Task: estimate the rev-vdW-DF2//r²SCAN+rVV10 result for the reaction AlCl3 → AlCl2* + Cl* at a full inhibitor layer of aniline (bound by aniline → C6H6N* + ½ H2; 5.4 per nm²) on clean (111) facet of Cu (1.48 nm² surface unit cell) (remark: not checked against measurements; an inhibitor lifts off the surface, over an unknown barrier; includes a rearrangement of the surface; the top may be a constrained point on the way into the layer).
Answer: apparent barrier (transition state vs. separated reactants) -0.02 eV and transition-state energy difference between the inhibited and uninhibited surfaces (inhibited − uninhibited, each at its best site) 1.01 eV

Task: estimate the r²SCAN+rVV10 result for the reaction [C4H9S]* + GaCl3 → Cl* + [C4H9S]GaCl2 at a full inhibitor layer of butanethiol (bound by BuSH → C4H9S* + ½ H2; 5.6 per nm²) on bare TiN(100) (1.78 nm² cell) (remark: not checked against measurements; from a constrained structure, not a true saddle; the reference layer relaxed to a lower form; the top may be a constrained point on the way into the layer).
Answer: apparent barrier (transition state vs. separated reactants) 1.01 eV

Q: What does HSE06-D3(BJ)//r²SCAN+rVV10 give for the reaction O-H* + ZrCp(NMe2)3 → O-Zr(C5H5)(NMe2)2* + HNMe2 (ZrCp(NMe2)3 = (cyclopentadienyl)tris(dimethylamido)zirconium) at a full inhibitor layer of butanethiol (bound by BuSH + OH* → C4H9S* + H2O; 3.3 per nm²), less one molecule per cell, on amorphous HfO₂ with 6.7×10¹⁴ OH/cm² (1.19 nm² surface unit cell) (remark: not checked against measurements; an unconfirmed saddle; one patch of a glass that a learned potential made)?
A: The apparent barrier (transition state vs. separated reactants) is -0.62 eV and the activation barrier relative to the adsorbed state is 0.46 eV.

Task: estimate the rev-vdW-DF2//r²SCAN+rVV10 result for the reaction MoCl5 → MoCl4* + Cl* at a full inhibitor layer of butanethiol (bound by BuSH + OH* → C4H9S* + H2O; 5.8 per nm²) on hydroxylated (0001) face of hexagonal La₂O₃ at an areal OH density of 10.0 nm⁻² (1.20 nm² surface unit cell) (remark: not checked against measurements; a structure isn't fully relaxed; a surface atom is drawn up, over an unknown barrier; from a constrained structure, not a true saddle; the slab has a lower form; the surface has many forms, and lower ones may exist).
Answer: apparent barrier (transition state vs. separated reactants) 3.43 eV, activation barrier relative to the adsorbed state 3.90 eV and transition-state energy difference between the inhibited and uninhibited surfaces (inhibited − uninhibited, each at its best site) 7.08 eV

Q: What does rev-vdW-DF2//r²SCAN+rVV10 give for the reaction [C8H18O3P]H* + Hf(NMe2)4 → [C8H18O3P]Hf(NMe2)3* + HNMe2 (Hf(NMe2)4 = tetrakis(dimethylamido)hafnium) at a full inhibitor layer of octylphosphonic acid (bound by OctPO3H2 → PC8H18O3* + ½ H2; 5.4 per nm²) on bare W(110) (1.48 nm² cell) (remark: not checked against measurements; from a constrained structure, not a true saddle)?
A: The apparent barrier (transition state vs. separated reactants) is 8.83 eV and the activation barrier relative to the adsorbed state is 9.37 eV.

Task: estimate the ωB97M-V//r²SCAN+rVV10 result for the reaction O-H* + HfCp(NMe2)3 → O-Hf(C5H5)(NMe2)2* + HNMe2 (HfCp(NMe2)3 = (cyclopentadienyl)tris(dimethylamido)hafnium) at a full inhibitor layer of (dimethylamino)dimethyl(octyl)silane (bound by SiMe2(nOct)(NMe2) + H* → SiC10H23* + C2H7N; 2.8 per nm²), less one molecule per cell, on amorphous SiO2 with 4.1 OH per nm² (1.45 nm² cell) (remark: not checked against measurements; an unconfirmed saddle; one patch of a glass that a learned potential made; the reference layer relaxed to a lower form; the slab has a lower form).
Answer: apparent barrier (transition state vs. separated reactants) -0.13 eV, activation barrier relative to the adsorbed state 0.86 eV and transition-state energy difference between the inhibited and uninhibited surfaces (inhibited − uninhibited, each at its best site) 1.58 eV

Q: What does HSE06-D3(BJ)//r²SCAN+rVV10 give for the reaction O-H* + HfCl4 → O-HfCl3* + HCl at a full inhibitor layer of (dimethylamino)trimethylsilane (bound by SiMe3(NMe2) + H* → SiC3H9* + C2H7N; 3.4 per nm²), less one molecule per cell, on (2×1)-reconstructed Si(100) with each dimer capped by one OH and one H (OH groups all on the same side of the row) (1.18 nm² surface unit cell) (remark: not checked against measurements; from a constrained structure, not a true saddle)?
A: The apparent barrier (transition state vs. separated reactants) is -0.07 eV, the activation barrier relative to the adsorbed state is 1.07 eV and the transition-state energy difference between the inhibited and uninhibited surfaces (inhibited − uninhibited, each at its best site) is 0.56 eV.

Task: estimate the optB88-vdW//r²SCAN+rVV10 result for the reaction Ru(EtCp)2 → C14H17Ru* + H* (by C-H scission; Ru(EtCp)2 = bis(ethylcyclopentadienyl)ruthenium) at a full inhibitor layer of (dimethylamino)trimethylsilane (bound by SiMe3(NMe2) → SiC5H14N* + ½ H2; 2.2 per nm²), less one molecule per cell, on clean (101̄0) facet of Ru (0.92 nm² surface unit cell) (remark: not checked against measurements; its electronic state is in doubt; r2SCAN+rVV10's magnetism here may be an artefact).
Answer: apparent barrier (transition state vs. separated reactants) -0.59 eV, transition-state energy difference between the inhibited and uninhibited surfaces (inhibited − uninhibited, each at its best site) 2.56 eV and ΔE_rxn (separated reactants → adsorbed products) -1.49 eV

Task: estimate the optB88-vdW//r²SCAN+rVV10 result for the reaction [C4H7O]* + MoF6 → F* + [C4H7O]MoF5* at a full inhibitor layer of butanal (bound by butanal → C4H7O* + ½ H2; 5.9 per nm²) on clean (110) facet of Mo (1.54 nm² surface unit cell) (remark: not checked against measurements; other bonds change too; the top may be a constrained point on the way into the layer).
Answer: apparent barrier (transition state vs. separated reactants) -0.02 eV

Task: estimate the HSE06-D3(BJ)//r²SCAN+rVV10 result for the reaction Co(C5H5)* + H2 → CoH* + CpH on a-Al₂O₃ at 7.2 OH nm⁻² with surface-bound O-Co(C₅H₅)* from the CoCp2 + O-H* ligand-exchange step with cyclopentadiene elimination (1.11 nm² surface unit cell) (remark: not checked against measurements; a spin crossing wasn't calculated; its electronic state is in doubt; one patch of a glass that a learned potential made; the precursor's own reaction is doubtful; the reference surface isn't in its lowest form; the reference surface relaxed to a lower form; the slab has a lower form; the surface rearranged as it relaxed).
Answer: apparent barrier (transition state vs. separated reactants) 1.32 eV

Task: estimate the HSE06-D3(BJ)//r²SCAN+rVV10 result for the reaction Ru(tmm)(CO)3 → Ru(tmm)(CO)2* + CO (Ru(tmm)(CO)3 = tricarbonyl(trimethylenemethane)ruthenium) at a full inhibitor layer of ethanol (bound by EtOH + OH* → C2H5O* + H2O; 3.4 per nm²), less one molecule per cell, on amorphous MoO₃, OH coverage 4.1 nm⁻² (native MoOx model) (1.46 nm² surface unit cell) (remark: not checked against measurements; from a constrained structure, not a true saddle; one patch of a glass that a learned potential made).
Answer: apparent barrier (transition state vs. separated reactants) 0.98 eV, activation barrier relative to the adsorbed state 1.77 eV and transition-state energy difference between the inhibited and uninhibited surfaces (inhibited − uninhibited, each at its best site) -0.06 eV

Task: estimate the rev-vdW-DF2//r²SCAN+rVV10 result for the reaction N-H* + Ru(EtCp)2 → N-Ru(EtCp)* + EtCpH (Ru(EtCp)2 = bis(ethylcyclopentadienyl)ruthenium) at a full inhibitor layer of pinacolborane (bound by HBpin + H* → BC6H12O2* + H2; 1.7 per nm²), less one molecule per cell, on amorphous Si3N4 with 4.3 NH2 and 4.3 NH per nm² (1.16 nm² cell) (remark: not checked against measurements; its edge-sharing tetrahedra may be unusually reactive; one patch of a glass that a learned potential made; the slab has a lower form).
Answer: apparent barrier (transition state vs. separated reactants) 1.31 eV, activation barrier relative to the adsorbed state 2.35 eV, transition-state energy difference between the inhibited and uninhibited surfaces (inhibited − uninhibited, each at its best site) -0.32 eV, ΔE_rxn (separated reactants → adsorbed products) 0.98 eV and E(separated products) − E(separated reactants) 2.02 eV

Q: What does r²SCAN+rVV10 give for the reaction Ru(tmm)(CO)3 → Ru(tmm)(CO)2* + CO (Ru(tmm)(CO)3 = tricarbonyl(trimethylenemethane)ruthenium) at a full inhibitor layer of 3-hexyne (bound by hexyne + H* → C6H11*; 2.7 per nm²), less one molecule per cell, on amorphous WO₃ surface bearing 4.1 OH groups per square nanometer, a model of the native oxide on W metal (1.46 nm² surface unit cell) (remark: not checked against measurements; from a constrained structure, not a true saddle; one patch of a glass that a learned potential made)?
A: The apparent barrier (transition state vs. separated reactants) is 1.26 eV, the activation barrier relative to the adsorbed state is 1.99 eV and the transition-state energy difference between the inhibited and uninhibited surfaces (inhibited − uninhibited, each at its best site) is 0.33 eV.

Q: What does rev-vdW-DF2//r²SCAN+rVV10 give for the reaction Ru(EtCp)* + H2 → RuH(EtCp)* + H* (with that H on an atom that held the fragment) on hydroxylated monoclinic ZrO2(-111), with 4.5 bridging OH per nm², carrying the product of O-H* + Ru(EtCp)(NC4H4) → O-Ru(EtCp)* + pyrrole (1.33 nm² surface unit cell) (remark: not checked against measurements; a barrierless path may exist; the precursor's own reaction is doubtful)?
A: The apparent barrier (transition state vs. separated reactants) is 0.50 eV.

Task: estimate the r²SCAN+rVV10 result for the reaction Ru(EtCp)2 → C14H17Ru* + H* (by C-H scission; Ru(EtCp)2 = bis(ethylcyclopentadienyl)ruthenium) at a full inhibitor layer of acetylacetone (enol) (bound by Hacac + OH* → C5H7O2* + H2O; 2.5 per nm²), less one molecule per cell, on Ru(0001) surface covered by disordered RuO₂ with 3.8 OH/nm² (Ru native-oxide model) (1.57 nm² surface unit cell) (remark: not checked against measurements; one patch of a glass that a learned potential made).
Answer: apparent barrier (transition state vs. separated reactants) 0.62 eV, activation barrier relative to the adsorbed state 1.91 eV, transition-state energy difference between the inhibited and uninhibited surfaces (inhibited − uninhibited, each at its best site) 1.04 eV and ΔE_rxn (separated reactants → adsorbed products) -0.57 eV

Task: estimate the optB88-vdW//r²SCAN+rVV10 result for the reaction [C2H3O2]* + Hf(NMe2)4 → NMe2* + [C2H3O2]Hf(NMe2)3* (Hf(NMe2)4 = tetrakis(dimethylamido)hafnium) at a full inhibitor layer of acetic acid (bound by AcOH → C2H3O2* + ½ H2; 7.2 per nm²) on clean (111) facet of Pt (1.67 nm² surface unit cell) (remark: not checked against measurements; a structure isn't fully relaxed; from a constrained structure, not a true saddle).
Answer: apparent barrier (transition state vs. separated reactants) 2.52 eV and activation barrier relative to the adsorbed state 3.25 eV